Crystal, Case, Method, Result
gaseous ZnCl2(NHMe2), name: dichloro(dimethylamine)zinc, ωB97M-V//ωB97X-D3(BJ), Cl 3p share of the orbital emptied by vertical ionization 57 %; N 2p share of the orbital emptied by vertical ionization 26 %; Zn 3d share of the orbital emptied by vertical ionization 6 %; H 1s share of the orbital emptied by vertical ionization 5 %; root-mean-square radius of the orbital emptied by vertical ionization 2.3 Å
gaseous TaCl5(NCMe), name: (acetonitrile)pentachlorotantalum, ωB97M-V//ωB97X-D3(BJ), Cl 3p share of the orbital emptied by vertical ionization 100 %; root-mean-square radius of the orbital emptied by vertical ionization 2.5 Å
gaseous AuCl3, name: gold trichloride, ωB97M-V//ωB97X-D3(BJ), Cl 3p share of the orbital emptied by vertical ionization 87 %; Au 5d share of the orbital emptied by vertical ionization 13 %; root-mean-square radius of the orbital emptied by vertical ionization 2.3 Å
gaseous SiF2Cl2, name: dichlorodifluorosilane, ωB97M-V//ωB97X-D3(BJ), Cl 3p share of the orbital emptied by vertical ionization 98 %; root-mean-square radius of the orbital emptied by vertical ionization 2.0 Å
gaseous BCl3(PMe3), name: trichloro(trimethylphosphine)boron, ωB97M-V//ωB97X-D3(BJ), Cl 3p share of the orbital emptied by vertical ionization 62 %; P 3p share of the orbital emptied by vertical ionization 21 %; C 2p share of the orbital emptied by vertical ionization 5 %; root-mean-square radius of the orbital emptied by vertical ionization 2.2 Å
gaseous Sb(CF3)Cl2, name: dichloro(trifluoromethyl)antimony, ωB97M-V//ωB97X-D3(BJ), Cl 3p share of the orbital emptied by vertical ionization 31 %; Sb 5p share of the orbital emptied by vertical ionization 29 %; Sb 5s share of the orbital emptied by vertical ionization 12 %; F 2p share of the orbital emptied by vertical ionization 12 %; C 2p share of the orbital emptied by vertical ionization 8 %; C 2s share of the orbital emptied by vertical ionization 4 %
gaseous WOCl4(OH2), name: aquatetrachlorooxotungsten, ωB97M-V//ωB97X-D3(BJ), Cl 3p share of the orbital emptied by vertical ionization 100 %; root-mean-square radius of the orbital emptied by vertical ionization 2.3 Å
gaseous TaCl5(PH3), name: pentachloro(phosphine)tantalum, ωB97M-V//ωB97X-D3(BJ), Cl 3p share of the orbital emptied by vertical ionization 59 %; P 3p share of the orbital emptied by vertical ionization 27 %; P 3s share of the orbital emptied by vertical ionization 6 %; root-mean-square radius of the orbital emptied by vertical ionization 2.4 Å
gaseous WOCl4(NCMe), name: (acetonitrile)tetrachlorooxotungsten, ωB97M-V//ωB97X-D3(BJ), Cl 3p share of the orbital emptied by vertical ionization 100 %; root-mean-square radius of the orbital emptied by vertical ionization 2.5 Å
gaseous TaCl4(OAc), name: (acetato)tetrachlorotantalum, ωB97M-V//ωB97X-D3(BJ), Cl 3p share of the orbital emptied by vertical ionization 92 %; O 2p share of the orbital emptied by vertical ionization 7 %; root-mean-square radius of the orbital emptied by vertical ionization 2.2 Å
gaseous PCl2(OtBu), name: (tert-butoxy)dichlorophosphine, ωB97M-V//ωB97X-D3(BJ), Cl 3p share of the orbital emptied by vertical ionization 41 %; P 3p share of the orbital emptied by vertical ionization 28 %; P 3s share of the orbital emptied by vertical ionization 19 %; O 2p share of the orbital emptied by vertical ionization 5 %; root-mean-square radius of the orbital emptied by vertical ionization 1.9 Å
gaseous IrCl(CO), name: carbonylchloroiridium, ωB97M-V//ωB97X-D3(BJ), Cl 3p share of the orbital emptied by vertical ionization 50 %; Ir 5d share of the orbital emptied by vertical ionization 38 %; O 2p share of the orbital emptied by vertical ionization 6 %; C 2p share of the orbital emptied by vertical ionization 5 %; root-mean-square radius of the orbital emptied by vertical ionization 1.9 Å